First-principles data

## D022 TaPd3 (space group I4/mmm), V substituting for Pd (site 1 of 2), 1 in 27
r2SCAN results
D(E) averaged from about 0.4 eV below to about 0.4 eV above EF: 0.426 states/eV per atom
spin polarisation of the electronic states near the Fermi level: 1.81 %
total magnetic moment per cell: 1.738 Bohr magnetons
maximum site-projected spin moment: 1.216 Bohr magnetons

## rock-salt HfC (space group Fm-3m)
vdW-DF-C09 results
D(E) averaged from about 0.4 eV below to about 0.4 eV above EF: 0.142 states/eV per atom

## Fe2Pd8Pt (space group C2/m)
LDA+SOC results
D(E) averaged from about 0.4 eV below to about 0.4 eV above EF: 1.073 states/eV per atom
maximum site-projected spin moment: 3.138 Bohr magnetons
maximum magnitude of the site-projected orbital moment: 0.089 Bohr magnetons

## W (space group Pm-3n), Ag substituting for W (14-fold site), 3.12% Ag
OFR2 results
D(E) averaged from about 0.4 eV below to about 0.4 eV above EF: 0.466 states/eV per atom

## La3Ga4Cl (space group I4/mcm), Ga-site Ge, 1 in 16
HSE06 results
D(E) averaged from about 0.4 eV below to about 0.4 eV above EF: 0.289 states/eV per atom

## AlB2-type VB2
HSE03 results
D(E) averaged from about 0.4 eV below to about 0.4 eV above EF: 0.302 states/eV per atom

## Hf2Ir2Co2InGa (space group P-4m2)
r2SCAN+rVV10 results
D(E) averaged from about 0.4 eV below to about 0.4 eV above EF: 0.300 states/eV per atom
spin polarisation of the electronic states near the Fermi level: 71.27 %
maximum site-projected spin moment: 1.329 Bohr magnetons

## Sc5Pd2As (space group Fmmm), neutral Pd antisite on the Sc site (11-fold site), 32-atom cell
rMS-RPBEl results
D(E) averaged from about 0.4 eV below to about 0.4 eV above EF: 0.831 states/eV per atom

## Ir2RhAl8 (space group Immm)
PBEsol results
D(E) averaged from about 0.4 eV below to about 0.4 eV above EF: 0.262 states/eV per atom
Voigt–Reuss–Hill shear modulus: 65.82 GPa
Young's modulus (Voigt–Reuss–Hill average): 172.9 GPa
ν_VRH: 0.313
longitudinal wave velocity of the polycrystalline aggregate: 5.821 km/s
polycrystalline transverse sound velocity: 3.035 km/s

## TiMoCu (space group P4/nmm)
r2SCAN results
D(E) averaged from about 0.4 eV below to about 0.4 eV above EF: 0.527 states/eV per atom

## Y2HfN3 (space group P-3m1), neutral C interstitial, 24-atom cell
MS-B86bl results
D(E) averaged from about 0.4 eV below to about 0.4 eV above EF: 0.150 states/eV per atom

## Ba2PtAs2 (space group C2/m)
HSE06 results
D(E) averaged from about 0.4 eV below to about 0.4 eV above EF: 0.321 states/eV per atom